crystal; case; functional; remark; ⁶⁷Zn quadrupole coupling C_Q (eQV_zz/h) [MHz]
amorphous InGaZnO4; "Zn atom (bonded to 4 O; to 3 O without the defect; 3.78 Å from the defect) at an O vacancy (charge +2; the missing O was bonded to 2 In and 2 Zn; nearest metals Zn at 2.2 Å, In at 2.3 Å, In at 2.4 Å, Zn at 2.5 Å and Zn at 3.4 Å)"; LAK on r2SCAN geometries; "such values missed their lab check; a learned potential made the glass"; 23.6